First-principles data

rev-vdW-DF2 gives the sublimation 1/2 Rh2(C5HF6N2)4(MeCN)2(s) → RhC12F12H5N5(g) (C5HF6N2 has SMILES FC(F)(F)c1cc(C(F)(F)F)[n-]n1) (molecular crystal, space group P-1, 1 formula unit per primitive cell) (remark: this method missed its lab check on differences between like compounds; this functional's sublimation energies depend on the pseudopotentials) an electronic sublimation energy (no vibrational corrections) of 373.3 kJ mol⁻¹ and a subl. enthalpy (298 K, ΔE$_{static}$ − 2RT approximation) of 368.3 kJ mol⁻¹. PBE0-D4//rev-vdW-DF2 gives solid Ga(C3H9OP)Cl3 (C3H9OP has SMILES CP(C)(C)=O) (molecular crystal, space group Cc, 2 formula units per primitive cell) (remark: the same calculation in rev-vdW-DF2 missed its lab check on differences between like compounds) an electronic sublimation energy (no vibrational corrections) of 128.8 kJ mol⁻¹, an enthalpy change on sublimation at 298 K of 124.8 kJ mol⁻¹ and a static sublimation energy (D4 dispersion term only) of 84.2 kJ mol⁻¹. rev-vdW-DF2 predicts that solid Zr(C5Me5)(iPr-famd)Cl2 (molecular crystal, space group P212121, 4 formula units per primitive cell, an ordered model of a disordered crystal) (remark: this method missed its lab check on differences between like compounds; this functional's sublimation energies depend on the pseudopotentials) has an electronic sublimation energy (no vibrational corrections) of 133.3 kJ mol⁻¹, a subl. enthalpy (298 K, ΔE$_{static}$ − 2RT approximation) of 128.3 kJ mol⁻¹, an energy required to separate the crystal into isolated molecules frozen at their crystal geometry of 138.3 kJ mol⁻¹ and an energy change on relaxing an isolated molecule from its crystal geometry of -5.0 kJ mol⁻¹. rev-vdW-DF2 predicts that solid Co(tmeda)(hfac)2 (molecular crystal, space group P21/c, 4 formula units per primitive cell) (remark: this method missed its lab check on differences between like compounds; this functional's sublimation energies depend on the pseudopotentials) has an electronic sublimation energy (no vibrational corrections) of 130.6 kJ mol⁻¹, a subl. enthalpy (298 K, ΔE$_{static}$ − 2RT approximation) of 125.6 kJ mol⁻¹, an energy required to separate the crystal into isolated molecules frozen at their crystal geometry of 139.1 kJ mol⁻¹ and an energy change on relaxing an isolated molecule from its crystal geometry of -8.5 kJ mol⁻¹. rev-vdW-DF2 gives the sublimation Mo2Cl10(s) → Mo2Cl10(g) (molecular crystal, space group Pnma, 4 formula units per primitive cell) (remark: this method missed its lab check on differences between like compounds; the crystal's electronic state is unsure; this functional's sublimation energies depend on the pseudopotentials) an electronic sublimation energy (no vibrational corrections) of 139.8 kJ mol⁻¹, an enthalpy change on sublimation at 298 K of 135.0 kJ mol⁻¹, an energy required to separate the crystal into isolated molecules frozen at their crystal geometry of 142.0 kJ mol⁻¹ and an energy change on relaxing an isolated molecule from its crystal geometry of -2.2 kJ mol⁻¹. r2SCAN+rVV10//rev-vdW-DF2 gives solid Ti(C8H16O2S)2 (C8H16O2S has SMILES CC(C)([O-])CSCC(C)(C)[O-]) (molecular crystal, space group C2/c, 2 formula units per primitive cell) (remark: the same calculation in rev-vdW-DF2 missed its lab check on differences between like compounds) an electronic sublimation energy (no vibrational corrections) of 138.1 kJ mol⁻¹ and a subl. enthalpy (298 K, ΔE$_{static}$ − 2RT approximation) of 133.2 kJ mol⁻¹. PBE0-D4//rev-vdW-DF2 predicts that the sublimation 1/2 Ga2(dmap)2(Me)4(s) → GaC7H18NO(g) (molecular crystal, space group P21/c, 4 formula units per primitive cell, hypothetical packing copied from the In analogue, an ordered model of a disordered crystal) (remark: the same calculation in rev-vdW-DF2 missed its lab check on differences between like compounds) has an electronic sublimation energy (no vibrational corrections) of 101.4 kJ mol⁻¹ and a subl. enthalpy (298 K, ΔE$_{static}$ − 2RT approximation) of 96.4 kJ mol⁻¹. rev-vdW-DF2 gives solid Rh(C8H8)(C5H5) (C8H8 has SMILES C1=CC=CC=CC=C1) (molecular crystal, space group P21/c, 4 formula units per primitive cell, hypothetical packing copied from the Co analogue) (remark: this method missed its lab check on differences between like compounds; this functional's sublimation energies depend on the pseudopotentials) an electronic sublimation energy (no vibrational corrections) of 98.4 kJ mol⁻¹, a subl. enthalpy (298 K, ΔE$_{static}$ − 2RT approximation) of 93.4 kJ mol⁻¹, an energy required to separate the crystal into isolated molecules frozen at their crystal geometry of 99.2 kJ mol⁻¹ and an energy change on relaxing an isolated molecule from its crystal geometry of -0.8 kJ mol⁻¹. PBE0-D4//rev-vdW-DF2 gives solid Ru(tfac)2(CO)2 (molecular crystal, space group P-1, 2 formula units per primitive cell, an ordered model of a disordered crystal) (remark: the same calculation in rev-vdW-DF2 missed its lab check on differences between like compounds) an electronic sublimation energy (no vibrational corrections) of 98.0 kJ mol⁻¹, an enthalpy change on sublimation at 298 K of 92.8 kJ mol⁻¹ and a static sublimation energy (D4 dispersion term only) of 107.2 kJ mol⁻¹. rev-vdW-DF2 gives solid C15H30N3O6Sb (SMILES CCN(CC)C(=O)[O][Sb]([O]C(=O)N(CC)CC)[O]C(=O)N(CC)CC) (molecular crystal, space group R-3, 2 formula units per primitive cell) (remark: this method missed its lab check on differences between like compounds; this functional's sublimation energies depend on the pseudopotentials) an electronic sublimation energy (no vibrational corrections) of 183.8 kJ mol⁻¹, a subl. enthalpy (298 K, ΔE$_{static}$ − 2RT approximation) of 178.8 kJ mol⁻¹, an energy required to separate the crystal into isolated molecules frozen at their crystal geometry of 190.0 kJ mol⁻¹ and an energy change on relaxing an isolated molecule from its crystal geometry of -6.2 kJ mol⁻¹. r2SCAN+rVV10//rev-vdW-DF2 gives solid Hf(C5Me5)(BH4)2Cl (molecular crystal, space group P21/c, 4 formula units per primitive cell, hypothetical packing copied from the Zr analogue) (remark: the same calculation in rev-vdW-DF2 missed its lab check on differences between like compounds) an electronic sublimation energy (no vibrational corrections) of 107.7 kJ mol⁻¹ and a subl. enthalpy (298 K, ΔE$_{static}$ − 2RT approximation) of 102.7 kJ mol⁻¹. r2SCAN-D4//rev-vdW-DF2 predicts that solid Ga(C7H11N2)(Me)2 (C7H11N2 has SMILES CN(C)Cc1ccc[n-]1) (molecular crystal, space group P21/c, 4 formula units per primitive cell, hypothetical packing copied from the Al analogue) (remark: the same calculation in rev-vdW-DF2 missed its lab check on differences between like compounds) has an electronic sublimation energy (no vibrational corrections) of 93.8 kJ mol⁻¹, a subl. enthalpy (298 K, ΔE$_{static}$ − 2RT approximation) of 88.9 kJ mol⁻¹ and a static sublimation energy (D4 dispersion term only) of 52.4 kJ mol⁻¹. rev-vdW-DF2 predicts that solid Co(C8H12)(C9H7) (C8H12 has SMILES CC1=C(C)C(C)=C1C, C9H7 has SMILES c1cc[c-]2cccc2c1) (molecular crystal, space group P21, 2 formula units per primitive cell) (remark: this method missed its lab check on differences between like compounds; this functional's sublimation energies depend on the pseudopotentials) has an electronic sublimation energy (no vibrational corrections) of 104.3 kJ mol⁻¹, an enthalpy change on sublimation at 298 K of 98.5 kJ mol⁻¹, an energy required to separate the crystal into isolated molecules frozen at their crystal geometry of 108.0 kJ mol⁻¹ and an energy change on relaxing an isolated molecule from its crystal geometry of -3.7 kJ mol⁻¹. r2SCAN+rVV10//rev-vdW-DF2 gives solid C3H9B3Cl3N3 (SMILES CN1B(Cl)N(C)B(Cl)N(C)B1Cl) (molecular crystal, space group P-1, 4 formula units per primitive cell) (remark: the same calculation in rev-vdW-DF2 missed its lab check on differences between like compounds) an electronic sublimation energy (no vibrational corrections) of 102.5 kJ mol⁻¹ and an enthalpy change on sublimation at 298 K of 98.1 kJ mol⁻¹. PBE0-D4//rev-vdW-DF2 predicts that solid Zr(C5H4SiMe3)(C7H7) (C5H4SiMe3 has SMILES C[Si](C)(C)c1cc[cH-]c1, C7H7 has SMILES C1=CC=C[CH-]C=C1) (molecular crystal, space group P21/c, 4 formula units per primitive cell) (remark: the same calculation in rev-vdW-DF2 missed its lab check on differences between like compounds) has an electronic sublimation energy (no vibrational corrections) of 101.8 kJ mol⁻¹, an enthalpy change on sublimation at 298 K of 96.2 kJ mol⁻¹ and a static sublimation energy (D4 dispersion term only) of 110.1 kJ mol⁻¹. PBE0-D4//rev-vdW-DF2 predicts that the sublimation ZnCl2(s) → ZnCl2(g) (framework structure, space group Pna21, 4 formula units per primitive cell) (remark: the same calculation in rev-vdW-DF2 missed its lab check on differences between like compounds) has an electronic sublimation energy (no vibrational corrections) of 146.5 kJ mol⁻¹, an enthalpy change on sublimation at 298 K of 143.0 kJ mol⁻¹ and a static sublimation energy (D4 dispersion term only) of 49.4 kJ mol⁻¹. r2SCAN+rVV10//rev-vdW-DF2 gives solid Ga(C5H11N)Cl3 (C5H11N has SMILES C1CCNCC1) (molecular crystal, space group P-1, 2 formula units per primitive cell) (remark: the same calculation in rev-vdW-DF2 missed its lab check on differences between like compounds) an electronic sublimation energy (no vibrational corrections) of 116.6 kJ mol⁻¹ and an enthalpy change on sublimation at 298 K of 112.3 kJ mol⁻¹. PBE0-D4//rev-vdW-DF2 gives solid C13H36Si4 (SMILES C[Si](C)(C)C([Si](C)(C)C)([Si](C)(C)C)[Si](C)(C)C) (molecular crystal, space group P213, 4 formula units per primitive cell) (remark: the same calculation in rev-vdW-DF2 missed its lab check on differences between like compounds) an electronic sublimation energy (no vibrational corrections) of 92.5 kJ mol⁻¹, an enthalpy change on sublimation at 298 K of 87.8 kJ mol⁻¹ and a static sublimation energy (D4 dispersion term only) of 105.3 kJ mol⁻¹. PBE0-D4//rev-vdW-DF2 gives Mg(C$_5$H$_5$)$_2$ in the solid state (molecular crystal, space group P21/c, 2 formula units per primitive cell, hypothetical packing copied from the Fe analogue) (remark: the same calculation in rev-vdW-DF2 missed its lab check on differences between like compounds) an electronic sublimation energy (no vibrational corrections) of 72.1 kJ mol⁻¹, an enthalpy change on sublimation at 298 K of 65.8 kJ mol⁻¹ and a static sublimation energy (D4 dispersion term only) of 71.8 kJ mol⁻¹. r2SCAN+rVV10//rev-vdW-DF2 predicts that the sublimation 1/2 Ga2(C5H9O2)2(Et)4(s) → GaC9H19O2(g) (C5H9O2 has SMILES [O-]CC1CCCO1) (molecular crystal, space group P21/c, 4 formula units per primitive cell, hypothetical packing copied from the Al analogue) (remark: the same calculation in rev-vdW-DF2 missed its lab check on differences between like compounds) has an electronic sublimation energy (no vibrational corrections) of 138.8 kJ mol⁻¹ and a subl. enthalpy (298 K, ΔE$_{static}$ − 2RT approximation) of 133.8 kJ mol⁻¹. rev-vdW-DF2 predicts that solid Zr(C6H10NO2)2(OtBu)2 (C6H10NO2 has SMILES CC([O-])=CC(=O)N(C)C) (molecular crystal, space group C2/c, 2 formula units per primitive cell, hypothetical packing copied from the Ti analogue) (remark: this method missed its lab check on differences between like compounds; this functional's sublimation energies depend on the pseudopotentials) has an electronic sublimation energy (no vibrational corrections) of 156.0 kJ mol⁻¹, an enthalpy change on sublimation at 298 K of 150.9 kJ mol⁻¹, an energy required to separate the crystal into isolated molecules frozen at their crystal geometry of 165.8 kJ mol⁻¹ and an energy change on relaxing an isolated molecule from its crystal geometry of -9.8 kJ mol⁻¹. r2SCAN+rVV10//rev-vdW-DF2 gives the sublimation 1/4 Cu4(C3F5O2)4(s) → CuC3F5O2(g) (C3F5O2 has SMILES O=C([O-])C(F)(F)C(F)(F)F) (molecular crystal, space group P-1, 2 formula units per primitive cell, an ordered model of a disordered crystal) (remark: the same calculation in rev-vdW-DF2 missed its lab check on differences between like compounds; the crystal's bond lengths may be wrong, to judge by measurements) an electronic sublimation energy (no vibrational corrections) of 298.8 kJ mol⁻¹ and an enthalpy change on sublimation at 298 K of 291.6 kJ mol⁻¹. r2SCAN-D4//rev-vdW-DF2 gives solid Hf(hmds)2Cl2 (molecular crystal, space group P212121, 4 formula units per primitive cell, hypothetical packing copied from the Ti analogue) (remark: the same calculation in rev-vdW-DF2 missed its lab check on differences between like compounds; the real compound may be bridged, and far less volatile) an electronic sublimation energy (no vibrational corrections) of 100.6 kJ mol⁻¹, a subl. enthalpy (298 K, ΔE$_{static}$ − 2RT approximation) of 95.6 kJ mol⁻¹ and a static sublimation energy (D4 dispersion term only) of 75.9 kJ mol⁻¹. PBE0-D4//rev-vdW-DF2 gives solid Hf(C5H5)(NMe2)2Cl (molecular crystal, space group P21/c, 4 formula units per primitive cell, hypothetical packing copied from the Ti analogue) (remark: the same calculation in rev-vdW-DF2 missed its lab check on differences between like compounds) an electronic sublimation energy (no vibrational corrections) of 82.5 kJ mol⁻¹, a subl. enthalpy (298 K, ΔE$_{static}$ − 2RT approximation) of 77.6 kJ mol⁻¹ and a static sublimation energy (D4 dispersion term only) of 83.1 kJ mol⁻¹.